DFT results

| compound | space group | theory | remark | total-energy difference E − E_Pm-3m [meV atom⁻¹] |
|---|---|---|---|---|
| bismuth | Fm-3m | PBE | doubtful | 127.2 |